Calculated properties

With G0W0@ωB97X-D3(BJ)//ωB97X-D3(BJ), we obtain for gaseous Rh(acac)2 (name: bis(acetylacetonato)rhodium) (remark: not checked against measurements) a binding energy of occupied level 13 (counted from the highest, with levels of like energy grouped) of 12.2 eV, a binding energy of occupied level 14 (counted from the highest, with levels of like energy grouped) of 12.7 eV, a binding energy of occupied level 15 (counted from the highest, with levels of like energy grouped) of 13.1 eV, a binding energy of occupied level 16 (counted from the highest, with levels of like energy grouped) of 13.4 eV, a binding energy of occupied level 17 (counted from the highest, with levels of like energy grouped) of 13.6 eV and a binding energy of occupied level 18 (counted from the highest, with levels of like energy grouped) of 14.2 eV. With LAK ΔSCF on r2SCAN geometries, we obtain for a Ga atom (neighbours O at 1.81, 1.83 and 1.91 Å; H at 1.58 Å; nearest metal Ga at 3.02 Å; 1.58 Å from the defect) at an O vacancy holding one H (charge -1; as H on metal; the missing O was bonded to 1 In, 2 Ga and 1 Zn; nearest metals Ga at 1.7 Å, Zn at 2.1 Å, In at 2.3 Å, Ga at 2.6 Å and Ga at 3.4 Å) in amorphous In-Ga-Zn-O (In:Ga:Zn = 1:4:1) (remark: not checked against measurements; a learned potential made the glass; metals trap two of the electrons, and in HSE06 such forms are almost never as stable as charge +1; includes a lasting rearrangement of the glass; without the cell's charged background, about 0.2 eV higher per unit of positive charge) a core-level Ga 2p binding-energy shift (relative to its element's mean in the defect-free film) of -0.01 eV. With r2SCAN+rVV10, we obtain for the band of the rock of CH3 bonded to N (mixed with the antisymmetric N-C stretch of CH3 bonded to N; the lower in wavenumber of 2 such; 3 modes per cell) at the reacting site after the step SiMe3(NMe2) → SiMe3* + NMe2* on m-HfO2(-111) surface without adsorbates (1.3 nm² cell) (remark: the product may have lower forms) a share of the named motion in the band of 73 %. With RPBE on rescaled r2SCAN geometries, we obtain for the Mn_Ru–Mn_Ru defect pair in elemental ruthenium in P6_3/mmc (96-site supercell, 4.69 Å apart, on lattice sites 4.69 Å apart, sharing 2 host neighbours, antiparallel moments) (remark: the same calculation in r2SCAN missed its lab check on indium's pairs in Cu and Ag; the functionals find different magnetic states) a binding energy (positive if they attract) of 0.022 eV.